{"formula": "KHTeO3", "sg": "P-1", "xc": "r²SCAN", "enthalpy of formation [eV atom⁻¹]": -1.41}
{"formula": "Hf3GeN", "sg": "Cmcm", "xc": "PET-MAD-S 1.6 (machine-learned potential)", "enthalpy of formation [eV atom⁻¹]": -1.20}
{"formula": "TiAg2Al4", "sg": "R-3m", "xc": "vdW-DF-C09", "remark": "doubtful: it includes the strain energy of another functional's geometry", "enthalpy of formation [eV atom⁻¹]": -0.12}
{"formula": "NiAgRh5", "sg": "R3m", "xc": "r²SCAN", "enthalpy of formation [eV atom⁻¹]": 0.09}
{"formula": "Co2NiIr2Al5", "sg": "P-1", "xc": "MACE-MPA-0 (machine-learned potential)", "enthalpy of formation [eV atom⁻¹]": -0.74}
{"formula": "GeGaSbSe", "sg": "P3m1", "xc": "rev-vdW-DF2", "enthalpy of formation [eV atom⁻¹]": -0.21}
{"formula": "RbNa2TcO4", "sg": "I-4", "xc": "rMS-RPBEl", "remark": "doubtful: it includes the strain energy of another functional's geometry", "enthalpy of formation [eV atom⁻¹]": -1.40}
{"formula": "Ca2MgAu4Ga3", "sg": "P-4m2", "xc": "BLYP", "remark": "doubtful: it includes the strain energy of another functional's geometry", "enthalpy of formation [eV atom⁻¹]": -0.62}
{"formula": "V2NbB4", "sg": "Immm", "xc": "LDA", "remark": "doubtful: it includes the strain energy of another functional's geometry", "enthalpy of formation [eV atom⁻¹]": -0.89}
{"formula": "Ta3NbC4", "sg": "Fmm2", "xc": "r²SCAN", "enthalpy of formation [eV atom⁻¹]": -0.29}
{"formula": "CoAgAl", "sg": "P3m1", "xc": "HSE06", "remark": "doubtful", "enthalpy of formation [eV atom⁻¹]": -0.03}
{"formula": "zirconium(IV) nitride", "sg": "Fd-3m", "xc": "LDA", "remark": "doubtful: it includes the strain energy of another functional's geometry", "enthalpy of formation [eV atom⁻¹]": -2.10}
{"formula": "Fe4SnC2Se", "sg": "P-6m2", "xc": "LAK", "remark": "doubtful: it includes the strain energy of another functional's geometry", "enthalpy of formation [eV atom⁻¹]": 0.61}
{"formula": "Pb5CdSn2Se8", "sg": "Cm", "xc": "PET-OMat-S (machine-learned potential)", "enthalpy of formation [eV atom⁻¹]": -0.52}
{"formula": "Ti2MnPt2CuIn2", "sg": "P-4m2", "xc": "r²SCAN", "remark": "doubtful", "enthalpy of formation [eV atom⁻¹]": -0.51}
{"formula": "Ca2AlNS2", "sg": "Cmc21", "xc": "PBEsol", "enthalpy of formation [eV atom⁻¹]": -1.67}